DFT results

According to DFT (r2SCAN), HfO$_{2}$ (space group Pbcn, #60) (temperature: 300) has a lattice thermal conductivity in its best direction at 300 K by the Boltzmann equation in r2SCAN of 15.15 W/(m K), a mean lattice thermal conductivity with one isotope of each element at 300 K by the Boltzmann equation in r2SCAN of 13.37 W/(m K), a share of the heat-carrying phonons' scattering that is by four-phonon collisions at 300 K by the Boltzmann equation in r2SCAN of 3.5 %, a free path beyond which half of the heat is carried at 300 K by the Boltzmann equation in r2SCAN of 43.2 nm, a lattice thermal conductivity along a at 300 K by the Boltzmann equation in r2SCAN of 14.94 W/(m K) and a lattice thermal conductivity along b at 300 K by the Boltzmann equation in r2SCAN of 9.67 W/(m K). In the lab, HfO2 (monoclinic, P21/c) shows a thermal conductivity of 1.14 W/(m K).
At the DFT (r2SCAN) level, CdMgSe$_{2}$ (space group Pna2$_{1}$, #33) (temperature: 300) shows a lattice thermal conductivity in its best direction at 300 K by the Boltzmann equation in r2SCAN of 5.28 W/(m K), a mean lattice thermal conductivity with one isotope of each element at 300 K by the Boltzmann equation in r2SCAN of 4.92 W/(m K), a share of the heat-carrying phonons' scattering that is by four-phonon collisions in r2SCAN at 300 K of 16.8 %, a free path beyond which half of the heat is carried at 300 K by the Boltzmann equation in r2SCAN of 123.3 nm, a lattice thermal conductivity along a at 300 K by the Boltzmann equation in r2SCAN of 4.53 W/(m K) and a lattice thermal conductivity along b at 300 K by the Boltzmann equation in r2SCAN of 4.61 W/(m K).
According to DFT (r2SCAN), Ga$_{4}$In$_{2}$O$_{9}$ (space group P$\bar{3}$c1, #165) has a lattice thermal conductivity in its best direction at 300 K by the Boltzmann equation in r2SCAN of 8.68 W/(m K).
According to DFT (r2SCAN), BeHgS$_{2}$ (space group I$\bar{4}$2d, #122) has a lattice thermal conductivity in its best direction at 300 K by the Boltzmann equation in r2SCAN of 2.16 W/(m K).
According to r2SCAN+rVV10, Ba2YInSe5 (space group Cmc21) has a lattice thermal conductivity in its best direction at 300 K by the Boltzmann equation in r2SCAN of 2.93 W/(m K).
At the DFT (r2SCAN) level, NaH$_{2}$AsO$_{4}$·H$_{2}$O (space group P2$_{1}$2$_{1}$2$_{1}$, #19) shows a lattice thermal conductivity in its best direction at 300 K by the Boltzmann equation in r2SCAN of 1.72 W/(m K).
At the DFT (r2SCAN) level, HgThV2O8 (space group I-4m2) shows a lattice thermal conductivity in its best direction at 300 K by the Boltzmann equation in r2SCAN of 1.76 W/(m K) and a rise in the lattice thermal conductivity in r2SCAN at 300 K with one isotope of each element of 0.1 %.
According to r2SCAN+rVV10, PtLi$_{2}$O$_{2}$ (space group Immm, #71) has a lattice thermal conductivity in its best direction at 300 K by the Boltzmann equation in r2SCAN of 28.37 W/(m K).
At the r2SCAN+rVV10 level, Ga$_{2}$Mg$_{2}$SeS$_{4}$ (space group P$\bar{3}$m1, #164) shows a lattice thermal conductivity in its best direction at 300 K by the Boltzmann equation in r2SCAN of 13.13 W/(m K).
At the r2SCAN+rVV10 level, CdMgTe$_{2}$ (space group P$\bar{4}$m2, #115) shows a lattice thermal conductivity in its best direction at 300 K by the Boltzmann equation in r2SCAN of 5.51 W/(m K) and a rise in the lattice thermal conductivity in r2SCAN with dispersion forces at 300 K with one isotope of each element of 2.1 %.
According to DFT (r2SCAN), lead-tin yellow type I (SnPb$_{2}$O$_{4}$) (space group P4$_{2}$/mbc, #135) has a lattice thermal conductivity in its best direction at 300 K by the Boltzmann equation in r2SCAN of 4.81 W/(m K).
According to DFT (r2SCAN), BeMgSi$_{2}$P$_{4}$ (space group I$\bar{4}$, #82) has a lattice thermal conductivity in its best direction at 300 K by the Boltzmann equation in r2SCAN of 36.99 W/(m K).